Computed values

Q: What does r2SCAN+rVV10 give for C11H16Cl2N2O2Zn (P-1, #2)?
A: The electron DOS mass m_de is 11 m₀, the conduction-band effective DOS at 300 K is 9.1e+20 cm^-3, the energy difference between the first and second conduction bands is 0.00 eV, the hole effective mass m_p* is 6.6 m₀, the valence band DOS mass is 6.8 m₀ and the valence band effective density of states N_v at 300 K is 4.4e+20 cm^-3.

Task: estimate the r2SCAN+U result for SrCaMnWO6 (F-43m, #216).
Answer: electron DOS mass m_de 6.9 m₀, conduction-band effective DOS at 300 K 4.5e+20 cm^-3, spacing of the two lowest conduction bands in the spin channel of the CBM 0.02 eV, hole effective mass m_p* 9.3 m₀, valence band DOS mass 16 m₀ and valence band effective density of states N_v at 300 K 1.6e+21 cm^-3

Q: What does r2SCAN+rVV10 give for Eu(NO3)(OH)2 (P21)?
A: The electron DOS mass m_de is 29 m₀, the conduction-band effective DOS at 300 K is 4e+21 cm^-3, the spacing of the two lowest conduction bands in the spin channel of the CBM is 0.00 eV, the hole effective mass m_p* is 38 m₀, the in-plane m_h* is 37 m₀ and the valence band DOS mass is 20 m₀.

Task: estimate the r2SCAN result for Ba2MgRhO6 (Fm-3m, #225).
Answer: electron DOS mass m_de 1.0 m₀, conduction-band effective DOS at 300 K 2.5e+19 cm^-3, spacing of the two lowest conduction bands in the spin channel of the CBM 0.47 eV, hole effective mass m_p* 2.2 m₀, valence band DOS mass 3.9 m₀ and valence band effective density of states N_v at 300 K 1.9e+20 cm^-3

Q: What does r2SCAN+rVV10 give for C15H16AgN3O3S (P-1)?
A: The electron DOS mass m_de is 4.9 m₀, the conduction-band effective DOS at 300 K is 2.7e+20 cm^-3, the energy difference between the first and second conduction bands is 0.01 eV, the hole effective mass m_p* is 6.0 m₀, the valence band DOS mass is 7.8 m₀ and the valence band effective density of states N_v at 300 K is 5.5e+20 cm^-3.

Task: estimate the r2SCAN+U+rVV10 result for K2VBr4F2 (I4/mmm, #139).
Answer: electron DOS mass m_de 11 m₀, conduction-band effective DOS at 300 K 9.7e+20 cm^-3, spacing of the two lowest conduction bands in the spin channel of the CBM 0.00 eV, hole effective mass m_p* 1.1 m₀, valence band DOS mass 1.6 m₀ and valence band effective density of states N_v at 300 K 5e+19 cm^-3

Q: What does r2SCAN+rVV10 give for CsRbCu2ZrSe4 (P2, #3)?
A: The electron DOS mass m_de is 0.71 m₀, the conduction-band effective DOS at 300 K is 1.5e+19 cm^-3, the energy difference between the first and second conduction bands is 0.43 eV, the hole effective mass m_p* is 2.4 m₀, the valence band DOS mass is 3.3 m₀ and the valence band effective density of states N_v at 300 K is 1.5e+20 cm^-3.

Task: estimate the r2SCAN+rVV10 result for C14H20O2 (P21/c, #14).
Answer: electron DOS mass m_de 7.9 m₀, conduction-band effective DOS at 300 K 5.6e+20 cm^-3, energy difference between the first and second conduction bands 0.00 eV, hole effective mass m_p* 2.7 m₀, valence band DOS mass 8.6 m₀ and valence band effective density of states N_v at 300 K 6.3e+20 cm^-3

Task: estimate the r2SCAN+rVV10 result for AgNbBr6 (R-3).
Answer: electron DOS mass m_de 3.3 m₀, conduction-band effective DOS at 300 K 1.5e+20 cm^-3, energy difference between the first and second conduction bands 0.15 eV, hole effective mass m_p* 2.0 m₀, valence band DOS mass 5.3 m₀ and valence band effective density of states N_v at 300 K 3e+20 cm^-3

Q: What does r2SCAN+rVV10 give for Rb6IBr2Cl3 (C2/m, #12)?
A: The electron DOS mass m_de is 0.40 m₀, the conduction-band effective DOS at 300 K is 6.3e+18 cm^-3, the energy difference between the first and second conduction bands is 1.05 eV, the hole effective mass m_p* is 2.6 m₀, the valence band DOS mass is 5.0 m₀ and the valence band effective density of states N_v at 300 K is 2.8e+20 cm^-3.

Task: estimate the r2SCAN result for Gd2Hf2O7 (C2/m, #12).
Answer: electron DOS mass m_de 0.55 m₀, conduction-band effective DOS at 300 K 1e+19 cm^-3, spacing of the two lowest conduction bands in the spin channel of the CBM 0.52 eV, hole effective mass m_p* 2.2 m₀, valence band DOS mass 3.1 m₀ and valence band effective density of states N_v at 300 K 1.3e+20 cm^-3

Task: estimate the r2SCAN+U result for Sr2Cr(CO3)F5 (P21/c).
Answer: electron DOS mass m_de 14 m₀, conduction-band effective DOS at 300 K 1.3e+21 cm^-3, spacing of the two lowest conduction bands in the spin channel of the CBM 0.00 eV, energy offset to the CBM of the other spin channel 0.68 eV, hole effective mass m_p* 48 m₀ and valence band DOS mass 15 m₀